First-principles data

## TaZr2N3 in I4/mmm
PBEsol results
volume: 11.3 Å³/atom

## trigonal WNbSe3Te in P3m1
r2SCAN+rVV10 results
calculated band gap: 0.00 eV

## spinel magnesium cobaltite, relaxed from Fd-3m
PBE results
volume: 9.7 Å³/atom

## rhombohedral NbRu3O8 in R-3, -3.6% uniaxial deformation along [1-100]
GFN1-xTB (tight binding) results
volume: 9.8 Å³/atom